| crystal | space group | case | theory | highest power factor over relaxation time (with a coefficient of at least 100 microvolt per K, 300 K) [×10¹⁰ W/(m K² s)] |
|---|---|---|---|---|
| monoclinic CaO9Zr4 | C2/m | valence-band holes | HSE06+SOC | 2.1 |